{"compound": "Ti at the Σ13 symmetric tilt grain boundary of fcc Cu with boundary plane (510) and tilt axis [001]", "system": "1 solute atom per 0.98 nm²", "method": "r2SCAN", "remark": "only its sign was checked against measurements", "solute-induced change in the work of separation per solute atom in the Rice-Wang model, solute staying where cleavage leaves it (negative = embrittling) [eV]": 1.04, "areal change in separation energy caused by the solute, with no solute rearrangement to other sites on the fracture surface [J/m²]": 0.17}
{"compound": "Si impurity at the Sigma 3 (111) symmetric tilt boundary about [11̄0] in bcc Mo", "system": "1 solute atom per 0.69 nm²", "method": "PBEsol", "remark": "only its sign in r2SCAN was checked against measurements", "solute-induced change in the work of separation per solute atom in the Rice-Wang model, solute staying where cleavage leaves it (negative = embrittling) [eV]": 0.21}